DFT results

- Na$_2$TiCl$_6$ in R$\bar{3}$: r2SCAN+rVV10 m$_h$ (∥ ab) 3.2 m_e, hole effective mass along the c axis 0.77 m_e